Calculated properties

tetragonal LiLaMo2O8 (space group I-4), at a pressure of 4 GPa by PBEsol (remark: doubtful) -> mean electron effective mass 4.49 m_e
NaAsNI (space group R3m) by r²SCAN+D3(BJ) (remark: doubtful: it includes the strain energy of another functional's geometry) -> formation energy -0.05 eV/atom
tetragonal Rb2MgZnF6 (space group P4/mmm), biaxial ε_∥ = +1.5%, (001) plane by PBEsol (remark: doubtful) -> hole mass (harmonic mean over directions) 1.209 m_e
orthorhombic InSb2P3 (space group Imm2), at the lattice parameters of InAl2P3 by PBEsol -> density of states within about 0.2 eV of the Fermi level 0.363 states/eV per atom
trigonal BiTe (bismuth monotelluride) (space group P-3m1), -1.5% (0001) biaxial strain, out-of-plane dimension fixed by PBE+D3(BJ) -> mean distance to the nearest neighbour 3.078 Å, shortest distance from Te to its first shell of neighbours 3.051 Å, longest distance from Te to its first shell of neighbours 3.218 Å
cubic Cs2RbYF6 (space group Fm-3m) by LDA (remark: doubtful) -> hole mass (harmonic mean over directions) 1.460 m_e
orthorhombic BiGa2N3 (space group Imm2) by MACE-MPA-0+D3(BJ) (machine-learned potential) -> volume 13.8 Å³/atom
alpha-platinum(IV) oxide (space group P-3m1), biaxial ε_∥ = +3.6%, (0001) plane by GW (G0W0@PBE) -> calculated smallest direct gap 2.656 eV
trigonal SiAl2 (space group P-3m1) by vdW-DF2 (remark: doubtful: it includes the strain energy of another functional's geometry) -> formation energy 0.36 eV/atom
monoclinic Ge9C (space group Cm) by PBEsol -> formation energy 0.21 eV/atom
trigonal CuSnAl2S5 (space group P3m1) by LDA -> density of states within about 0.2 eV of the Fermi level 0.314 states/eV per atom
BiGaPAs (space group P3m1) by PET-OMat-S (machine-learned potential) (remark: without LO-TO splitting) -> highest zone-center phonon frequency 328 cm-1
rhombohedral CdFeC2O6 (space group R-3) by PBEsol+U -> calculated band gap 0.00 eV
BiSbSeTe2, freestanding sheet, at the lattice parameters of InSbSeTe2 by HSE03 -> calculated band gap 1.07 eV
orthorhombic W2SSe3 (space group Pmn2_1), biaxial ε_∥ = -1.5%, (001) plane by PBE0@PBE -> calculated band gap 1.97 eV
orthorhombic TmFe6Si6 (space group Cmcm) by PBE -> formation energy -0.49 eV/atom
tetragonal SnCuO2 (space group P4mm) by LDA -> density of states within about 0.2 eV of the Fermi level 0.429 states/eV per atom, mean Fermi velocity 3.308 10⁵ m/s
rhombohedral Li2TaNbO6 (space group R3), biaxial ε_∥ = +1.5%, (11-20) plane by PBE -> lattice constant c 14.17 Å, density 5.752 g/cm³, mean distance to the nearest neighbour 1.937 Å, shortest distance from Ta to its first shell of neighbours 1.900 Å, longest distance from Ta to its first shell of neighbours 2.167 Å, strain normal to the (11-20) plane -0.888 %
rhombohedral SnC (tin carbide) (space group R3m), biaxial ε_∥ = -1.5%, (0001) plane by PBE -> lattice constant a 3.541 Å, lattice constant c 44.30 Å, density 6.770 g/cm³, mean distance to the nearest neighbour 2.179 Å, shortest distance from C to its first shell of neighbours 2.178 Å, longest distance from C to its first shell of neighbours 2.202 Å
cubic C (carbon) (space group Fd-3m), ε = +4.5% along [001], all other strain components zero by GW (G0W0@PBE) -> calculated band gap 4.86 eV; vs measured: unstrained C (diamond, Fd-3m): band gap = 5.3 eV (300 K)
tetragonal Sr2TiOsS6 (space group I4/m) by LDA -> density of states within about 0.2 eV of the Fermi level 0.654 states/eV per atom
romarchite (stannous oxide) by PBEsol+D3 -> formation energy -1.38 eV/atom; vs measured: formation enthalpy = -67.7 kcal/mol, or -1.47 eV/atom (291 K)
orthorhombic Zn7S6Se (space group Imm2), biaxial ε_∥ = -1%, (001) plane by LDA -> mean electron effective mass 0.16 m_e
rhombohedral CrVPt2Cd2 (space group R3m) by PET-OMat-S (machine-learned potential) (remark: not the ground state) -> elastic constant C44 16.10 GPa
monoclinic GeSiO4 (space group P2_1), ε = +3% along [100], all other strain components zero by PBE -> energy relative to the unstrained cell 1.907 meV/atom, uniaxial stress, positive in tension 1.586 GPa
tetragonal CeO2 (cerium dioxide) (space group P4_2/mnm) by PBE (remark: doubtful: it includes the strain energy of another functional's geometry) -> energy relative to the anatase structure -4.92 meV/atom
tetragonal NbAs (niobium arsenide) (space group I4_1md) by PBEsol -> elastic constant C44 88.43 GPa
orthorhombic Fe3NiO4 (space group Pmmm), biaxial ε_∥ = -2%, (001) plane by PET-OMat-S (machine-learned potential) -> energy relative to the unstrained cell 5.789 meV/atom, mean in-plane stress, positive in tension -4.650 GPa
cubic ZrNbN2 (space group Fd-3m) by optB86b-vdW -> calculated band gap 0.00 eV
rhombohedral ScInO3 (space group R3c), biaxial ε_∥ = -0.5%, (10-10) plane by HSEsol -> calculated smallest direct gap 4.367 eV
CdZnS2 (space group R-3m) by LDA -> formation energy -0.61 eV/atom
gray antimony (Sb), uniaxial strain ε = +1% along [11-20] by r²SCAN -> energy relative to the unstrained cell 0.626 meV/atom, uniaxial stress, positive in tension 0.613 GPa